Task: estimate the r2SCAN+rVV10 result for Ba₂InTe₅Y (space group Cmc2₁, #36).
Answer: m_h* along b 0.44 m_e, hole eff. mass (a direction) 1.5 m_e and c-axis hole effective mass 1.8 m_e

Task: estimate the r2SCAN result for CrPd2Pt8 (space group C2/m).
Answer: density of states at the Fermi energy 1.32 per eV per atom

Q: What does r2SCAN+U give for Ba₃MnO₉Sb₂ (space group P3̄m1, #164)?
A: The magnitude of m_s(Mn) with SOC is 4.19 μB.

Task: estimate the r2SCAN+rVV10 result for ClCs₃F₂ (space group P3̄m1, #164).
Answer: atomic volume 30 A^3/atom

Q: What does r2SCAN give for AuO₂Pd (space group C2/m, #12)?
A: The ħω_p is 0.49 eV, the root mean square (RMS) electron velocity on the Fermi surface is 1.37 ×10⁵ m/s, the ρ·λ is 307 ×10⁻¹⁶ Ω m², the lowest plasma frequency ω_p is 0.42 eV, the ħω_p (max) is 0.57 eV and the ρλ product along the best axis is 235 ×10⁻¹⁶ Ω m².

Task: estimate the r2SCAN+rVV10 result for K2GeTeS2 (space group C2/m).
Answer: mean Bader charge on potassium atoms 0.82 e, mean Bader charge on germanium atoms 1.13 e, mean Bader charge on tellurium atoms -0.74 e and mean Bader charge on sulfur atoms -1.02 e

Q: What does r2SCAN give for In₅Rh (space group Pmma, #51)?
A: The ħω_p (intraband, unscreened) is 5.04 eV, the minimum principal-axis bare plasma energy ħω_p,min is 3.88 eV, the lowest plasmon energy is 12.18 eV, the localised surface plasmon Q factor (−ε_1/ε_2) for 633 nm light is 0.54, the α_s (opaque sample) is 30 % and the T_vis of a 10 nm film is 15 %.

Q: What does r2SCAN+rVV10 give for C₁₆H₁₂N₂S₂ (space group P2₁/m, #11)?
A: The mean C Bader volume is 10.0 Å3, the mean H Bader volume is 6.1 Å3, the mean N Bader volume is 13.6 Å3 and the mean S Bader volume is 24.2 Å3.